SCAN0 gives HfS2Se2Zr (P2/m) a calculated widest gap near the Fermi level of 2.081 eV and a calculated gap between filled and empty levels of 2.081 eV.